We ran HSE06 on r2SCAN geometries on Mo vacancy migration in dimolybdenum nitride [I41/amd, #141] (self-diffusion) (remark: not checked against measurements; the host's order may not be its lowest; the perfect host can distort, which makes this less sure; a lower path may be missing; a hybrid on so coarse a k-mesh is unreliable in a metal; activation energies built on it missed their lab check) and found that its activation energy for migration in the [100] direction is 2.52 eV.
When Al diffusing by the vacancy mechanism in zirconium boride [P6/mmm, #191] (on Zr's site, paired with a vacancy of Zr) is calculated with RPBE on r2SCAN geometries (remark: not checked against measurements; activation energies built on it missed their lab check), the E_m in the (001) plane is 4.77 eV, the upper bound on the migration barrier for three-dimensional diffusion is 7.91 eV and the highest transition-state energy among the impurity hops, referenced to the ground-state impurity–vacancy complex is 1.00 eV.
We ran r2SCAN on Mn diffusing by the vacancy mechanism in copper dialuminide [I4/mcm, #140] (on Al's site, paired with a vacancy of Al) (remark: not checked against measurements; an upper bound; activation energies built on it missed their lab check) and found that its E_m in the (110) plane is 0.89 eV, its upper bound on the migration barrier for three-dimensional diffusion is 1.56 eV and its highest transition-state energy among the impurity hops, referenced to the ground-state impurity–vacancy complex is 0.82 eV.
When B migration by the interstitial mechanism in α-quartz GeO2 [P3121] (path: the lowest for long-range travel, charge +1) is calculated with r2SCAN (remark: not checked against measurements), the migration energy barrier is 2.75 eV, the migration volume (positive if pressure raises the barrier) is -4.4 Å^3, the strain derivative of the migration barrier for biaxial strain in the (001) plane (tensile positive) is 64 meV/%, the lowest (signed) strain coefficient of the migration energy among orientations, under uniaxial tension along [100] is 6 meV/% and the highest change in migration barrier per unit tensile strain over all orientations, uniaxial stress along [100] is 42 meV/%.
We ran RPBE on diffusion of the Al vacancy along the coincidence interface of Al3Sc(111) with Si-terminated 3C-SiC(111) (matched at 4:13 surface cells, rotated by 13.9°, SiC strained by 4.1% and 4.1%) (remark: the same calculation in r2SCAN missed its lab check; an idealized interface) and found that its migration barrier E_m, [10-1] direction is 1.20 eV, its migration barrier E_m, [-12-1] direction is 1.20 eV, its lowest activation energy for migration along the boundary minus that in the bulk is 0.29 eV and its migration barrier in the easiest direction minus the bulk's, plus the segregation energy is -0.28 eV.
We ran HSE06 on r2SCAN geometries on Al diffusing by the vacancy mechanism in molybdenum monophosphide [P-6m2, #187] (on Mo's site, paired with a vacancy of Mo) (remark: not checked against measurements; a structure wasn't relaxed in its final electronic state; a saddle isn't fully relaxed; a hybrid on so coarse a k-mesh is unreliable in a metal; activation energies built on it missed their lab check) and found that its E_m in the (001) plane is 3.92 eV.
When Ni migration by the vacancy mechanism in W [Im-3m] (on W's site, paired with a vacancy of W) is calculated with RPBE on r2SCAN geometries (remark: not checked against measurements), the activation energy for migration in three dimensions is 1.57 eV, the highest transition-state energy among the impurity hops, referenced to the ground-state impurity–vacancy complex is 0.69 eV and the E_b(solute–vacancy), with E_b > 0 for attraction is 0.25 eV.
We ran HSE06 on P_{i} migration in aluminium arsenide (path: the lowest for long-range travel, charge -1) (remark: not checked against measurements) and found that its migration energy barrier is 1.04 eV, its migration volume (positive if pressure raises the barrier) is 0.8 Å^3, its strain derivative of the migration barrier for biaxial strain in the (001) plane (tensile positive), minimum over orientations is -46 meV/%, its maximum ∂E_m/∂ε_biax over orientations, (001) plane, tensile strain positive is 79 meV/%, its lowest (signed) strain coefficient of the migration energy among orientations, under uniaxial tension along [110] is -59 meV/% and its highest change in migration barrier per unit tensile strain over all orientations, uniaxial stress along [110] is 88 meV/%.
When Si_{i} migration in A-type lanthanum(III) oxide (path: the lowest for long-range travel within one plane, charge 0) is calculated with PBEsol (remark: not checked against measurements), the migration energy barrier is 1.21 eV.
When diffusion of the Mo self-interstitial along the coincidence interface of tetragonal MoSi2(110) with bcc Ta(110) (matched at 3:7 surface cells, rotated by 24.7°, Ta strained by 1.4% and -3.1%) is calculated with r2SCAN (remark: this method missed its lab check; an idealized interface; metastable, as the host can rebuild around the defect; the defect's lowest form includes an antisite, and might come apart; may depend on the cell's width), the migration barrier E_m, [-111] direction is 1.41 eV, the migration activation energy in-plane, at right angles to [-111] is 1.41 eV, the lowest activation energy for migration along the boundary minus that in the bulk is 0.03 eV and the migration barrier in the easiest direction minus the bulk's, plus the segregation energy is -3.66 eV.
We ran RPBE on r2SCAN geometries on Ir diffusing by the vacancy mechanism in copper [Fm-3m, #225] (on Cu's site, paired with a vacancy of Cu) (remark: not checked against measurements) and found that its activation energy for migration in three dimensions is 1.40 eV, its highest transition-state energy among the impurity hops, referenced to the ground-state impurity–vacancy complex is 1.40 eV and its E_b(solute–vacancy), with E_b > 0 for attraction is 0.04 eV.
When P_{i} migration in gallium(III) arsenide (path: the lowest for long-range travel, charge -1) is calculated with r2SCAN, the migration energy barrier is 0.87 eV.
When diffusion of the interstitial Cu along the Σ3 (112)[1-10] symmetric tilt grain boundary in rock-salt TiN is calculated with PBEsol (remark: not checked against measurements), the migration barrier E_m, [1-10] direction is 2.00 eV.
We ran PBEsol on Ru_ad on hcp Ru(11-20) (ideal cut) (remark: the same calculation in r2SCAN missed its lab check; uses lower magnetic states in which it wasn't relaxed; this ideal face wouldn't be stable in equilibrium) and found that its hopping barrier along [001] is 0.84 eV and its E_m (⊥ [001]) is 1.45 eV.
We ran r2SCAN on Co_{i} migration in tungsten mononitride [Pm-3m, #221] (remark: not checked against measurements; a lower path may be missing) and found that its activation energy for migration in three dimensions is 5.86 eV and its formation energy of the highest transition state for Co migration, referenced to bulk Co is 6.64 eV.
When K_{i} migration in bixbyite indium sesquioxide [Ia-3, #206] (path: the lowest for long-range travel, charge +1) is calculated with PBEsol (remark: not checked against measurements), the migration energy barrier is 1.64 eV.